Computed values

We ran DFT-HSE06 on MnInCrS4 in #74 and found that its calculated direct gap Eg^dir is 2.25 eV and its calculated band gap including spin-orbit coupling is 2.24 eV.

We ran DFT-r2SCAN on GaZr4N4 in #160 and found that its ρ_calc is 6.79 g/cm³, its E_compound − E_competing phases is 116 meV atom⁻¹, its cohesive energy (E_coh) is 6.59 eV atom⁻¹ and its density of states at the Fermi energy is 0.31 per eV per atom.

When GaAlSb2 in #115 is calculated with r2SCAN+rVV10, the effective static dielectric constant seen by a point charge is 13.5.

When HgCdAl4Te8 in C2 is calculated with r2SCAN+rVV10, the E_form is -0.49 eV atom⁻¹.

When HfNbO4 in #18 is calculated with DFT-r2SCAN, the E_form is -3.24 eV atom⁻¹.

When a (1-10)-oriented Na4Fe5Ge7O24 surface in #1 (on: anion, u: Fe 0) is calculated with r2SCAN+U with 0 eV on Fe, the H adsorption energy at an anion site is -1.84 eV.

We ran DFT-r2SCAN on RhPtSb in #62 and found that its ρ_calc is 13.55 g/cm³, its E_compound − E_competing phases is 61 meV atom⁻¹, its cohesive energy (E_coh) is 4.86 eV atom⁻¹ and its density of states at the Fermi energy is 0.27 per eV per atom.

We ran the study of adsorption in BEEF-vdW (on RPBE's structures) on the (0001) surface of Pd7Sc2Nb12Mo8Se8S32 in R3m (slab: large) and found that its BEEF-vdW ensemble spread of the O* binding energy is 0.06 eV, its standard deviation σ_BEEF of the binding energy of adsorbed OOH is 0.31 eV and its σ_BEEF-vdW(ΔE_ads(O) − ΔE_ads(OOH)) is 0.29 eV.

When Cu4Al4PSe6I in #216 is calculated with DFT-HSE06, the calculated direct gap Eg^dir is 1.74 eV.

We ran DFT-r2SCAN on Mg6SiO8 in #225 and found that its mean atomic volume is 9.6 Å³/atom.

When Ta2Nb2C3As2 in #194 is calculated with DFT-r2SCAN, the ρ_calc is 9.93 g/cm³, the cohesive energy (E_coh) is 6.89 eV atom⁻¹ and the density of states at the Fermi energy is 0.332 per eV per atom.

We ran DFT-PBEsol on Y3GeC in #62 and found that its E_form is -0.63 eV atom⁻¹.